Simulation summary

Formula  Symmetry  Case  Theory  Remark  Result
RuAl (ruthenium aluminide)  Pm-3m  vacancy on the Ru sublattice at the (110) antiphase domain boundary, 1/2[1-11] shift, after a sideways translation away from the ideal geometry  DFT-r2SCAN  not checked against measurements  segregation energy (on the site nearest the fault plane, negative if bound) 0.485 eV; segregation energy (on the lowest site near the fault, negative if bound) 0.002 eV
Al (aluminum)  Fm-3m  interstitial fluorine at an intrinsic stacking fault on the (111) plane  r2SCAN (VASP)  not checked against measurements  segregation energy (on the lowest site in the fault, negative if bound) -0.013 eV
SiC  F-43m  interstitial He at the extrinsic stacking fault on (111), charge 0  DFT-r2SCAN  not checked against measurements  segregation energy (on the lowest site in or beside the fault, negative if bound) -0.569 eV
AlAs (aluminum arsenide)  F-43m  substitutional C on the Al site at the (111) intrinsic stacking fault, charge state +1  DFT-r2SCAN  not checked against measurements  segregation energy (on the site nearest the fault plane, negative if bound, from the side of the polar fault on which the guest's energy is lower) 0.038 eV; segregation energy (on the lowest site near the fault, negative if bound, from the side of the polar fault on which the guest's energy is lower) -0.018 eV